Al_5 on hydroxylated monoclinic HfO2(-111), terminal OH density 2.3 nm⁻², bridging OH density 2.3 nm⁻², lowest-energy isomer identified, without surface reaction by rev-vdW-DF2 (remark: the same calculation in r2SCAN+rVV10 missed its lab check; rests on an intact structure that is metastable against reacting with the surface) → energy to split into adsorbed clusters of 3 and 2 atoms 1.27 eV